Computed values

## amorphous Al2O3 with 7.2 OH/nm², reaction O-H* + Mo(NtBu)2(NMe2)2 → O-Mo(NtBu)2(NMe2)* + HNMe2 (Mo(NtBu)2(NMe2)2 = bis(tert-butylimido)bis(dimethylamido)molybdenum) at a full inhibitor layer of acetylacetone (enol) (bound by Hacac + OH* → C5H7O2* + H2O; 3.6 per nm²), 1.11 nm² supercell, gas pressure 10 Pa
transition-state theory on ωB97M-V//r²SCAN+rVV10 results
remark: not checked against measurements; a surface atom is drawn up, over an unknown barrier; an unconfirmed saddle; crowded by its periodic images; one patch of a glass that a learned potential made; the slab has a lower form; with estimated vibrations
log10(net TOF / s⁻¹) at 150 °C, without competing reactions: -13.5
log10(net TOF / s⁻¹) at 250 °C, without competing reactions: -12.0
log10(net TOF / s⁻¹) at 350 °C, without competing reactions: -11.0

## non-crystalline Si3N4 with 4.3 surface NH2 and 4.3 surface NH per square nanometer, reaction [C6H4N3]* + Hf(NMe2)4 → NMe2* + [C6H4N3]Hf(NMe2)3 (Hf(NMe2)4 = tetrakis(dimethylamido)hafnium) at a full inhibitor layer of benzotriazole (bound by benzotriazole + NH2* → C6H4N3* + NH3; 3.4 per nm²), less one molecule per cell,, 1.16 nm² supercell, gas pressure 10 Pa
transition-state theory on ωB97M-V//r²SCAN+rVV10 results
remark: not checked against measurements; from a constrained structure, not a true saddle; its edge-sharing tetrahedra may be unusually reactive; one patch of a glass that a learned potential made; the slab has a lower form; the top may be a constrained point on the way into the layer; with estimated vibrations
log10(net TOF / s⁻¹) at 150 °C, without competing reactions: -13.6
log10(net TOF / s⁻¹) at 250 °C, without competing reactions: -12.3
log10(net TOF / s⁻¹) at 350 °C, without competing reactions: -11.4